DFT results

## the reaction SiH2Cl2* → SiH2Cl* + Cl* on Si-terminated Mo3Si(110) precovered with 3.7 N(CH3)2 per nm², 1.35 nm² cell
RPBE//rev-vdW-DF2 results
remark: the layer rearranges into a higher form than its reference, and a lower one may exist; the search may have missed a lower arrangement of the layer
activation barrier from the adsorbed reactant: 0.78 eV
reverse activation barrier from the separately adsorbed products: 0.25 eV
energy of the transition state relative to the gas-phase reactant: 0.53 eV
energy of the transition state less that on the clean surface, both relative to the gas: 0.95 eV

## Ge-Si bond oxidation in an aqueous medium with H₂O₂ as the oxidizing agent (SiGe represented by a GeH₂(SiH₃)-SiH₃ cluster), no additional explicit waters, 1 M etchant, concerted oxidation
r2SCAN-D4/SMD//B3LYP-D4 results
remark: this method missed its lab check
Gibbs energy of the reactant complex relative to the separated reactants (25 °C): 26.7 kJ/mol
Gibbs energy of the transition state relative to the separated reactants (Ge-O forms, Si-O forms, Ge-Si breaks and O-O breaks, 25 °C): 156.2 kJ/mol
Gibbs energy of the product complex relative to the separated reactants (25 °C): -400.1 kJ/mol

## bixbyite In2O3 (space group Ia-3), Be on In's site, charge 0, spin 1/2, on the In site with 6 O at a mean 2.19 Å, about C1 symmetry, nucleus: In with 6 O at 2.18 to 2.20 Å, 3.7 Å from the atom with the most spin
HSE06 results
remark: a lower, rearranged state exists; the isotropic part lacks core polarization
isotropic ¹¹⁵In hyperfine coupling a: -13.4 MHz
axial ¹¹⁵In hyperfine coupling b (A∥ = a + 2b): -0.39 MHz

## initially unpassivated GaAs(110) with fluorine adsorbed to an areal density of 8.9 atoms/nm², 1.35 nm^2 surface supercell
r2SCAN+rVV10 results
remark: a rebuilt layer, which a real surface needn't reach
mean Bader charge before the modification (lifted surface Ga bonded to 5 F of the added atoms): 0.68 e
mean Bader charge after the modification (lifted surface Ga bonded to 5 F of the added atoms): 2.17 e